First-principles data

Calculations on a slab cut parallel to the (101) plane of TaCu<sub>5</sub> (about 10 Å thick ({301} on the underlying tetragonal axes), with Pt for the outermost Cu) with HSE06 hybrid DFT yield an electron work function of 4.96 eV.
With EV93, we obtain for HfNb<sub>4</sub>N<sub>5</sub>(100) surface in I4/m, #87 (7.0 Å film) an electron work function of 2.62 eV.
With vdW-DF2, we obtain for SrNi<sub>2</sub>Ge<sub>2</sub>(101) surface in I4/mmm, #139 (15.3 Å film) an electron work function of 4.49 eV.
With r2SCAN+rVV10, we obtain for MgLa<sub>2</sub>Y(100) surface in I-4m2, #119 (12.3 Å film) an electron work function of 3.00 eV.
With TASK, we obtain for BaGaSnSb<sub>3</sub>(010) surface in P2<sub>1</sub>/m, #11 (6.7 Å film) an electron work function of 3.96 eV.
With DFT (PBEsol), we obtain for the (110) surface of LaPdGa4 in Cmcm (12.5 Å film) an electron work function of 3.53 eV.
Calculations on Hf<sub>2</sub>NiCu<sub>3</sub>Ga<sub>2</sub>(11-20) surface in P3m1, #156 (10.3 Å film) with r2SCAN meta-GGA yield an electron work function of 4.66 eV.
Calculations on TaW<sub>2</sub>Mo(110) surface in Fm-3m, #225 (4.5 Å film) with HSE06 hybrid DFT yield an electron work function of 4.57 eV.